Calculated properties

According to PET-OMat-S (machine-learned potential), tetragonal NiCoFe2 in P4/mmm has a lowest zone-center optical phonon frequency (negative if imaginary) of 72.39 1/cm.
According to revPBE, tetragonal PbSnZr2Ba4O12 in I4/mmm (+3.38% [110]/[001] shear strain) has a calculated minimum direct band gap of 1.421 eV.
At the RPBE level, BaCaTi2O6 in Pm (remark: doubtful: it includes the strain energy of another functional's geometry) shows an E_f of -3.00 eV per atom.
At the CHGNet 0.3.0 (machine-learned potential) level, monoclinic NbBiFeLiO6 in Pm (remark: without LO-TO splitting) shows an ω_max(Γ) of 724 1/cm.